DFT results

Calculations on InAs (F-43m) with C on 1.56% of the As sites (2.8×10²⁰ cm⁻³) (periodic array of neutral dopants, at the undoped r2SCAN+rVV10 lattice, no spin-orbit coupling) with LAK on r2SCAN geometries (remark: the same calculation in HSE06 missed its lab check) yield a calculated energy gap change due to doping, between the band edges of host character of -0.054 eV.